Calculated properties

formula  functional  valence offset (film less substrate) [eV]  conduction offset (film less substrate) [eV]
Ca3SiO(110)/hexagonal BN(0001)  r2SCAN+rVV10 with HSE06 band edges  4.36  -0.607